Computed values

Formula; Symmetry; Theory; Electron-phonon coupling λ
cubic LiZr₃P₄; Pm3̄m, #221; linear response in PBEsol; 0.42
tetragonal ScBeSiAs; P4/nmm, #129; linear response in PBEsol; 0.18
tetragonal YMgPb; I4/mmm, #139; linear response in PBEsol; 0.20
cubic ordered Zr₀.₅Ti₀.₅Al₃; Fm3̄m, #225; linear response in PBEsol; 0.36
cubic Li₂AgIn; F4̄3m, #216; linear response in PBEsol; 0.38
tetragonal HfTaSe; P4/nmm, #129; linear response in PBEsol; 0.48
Li5GeSi; R3m; linear response in PBEsol; 0.25
hexagonal Ti₃C₂N; P6₃/mmc, #194; linear response in PBEsol; 0.38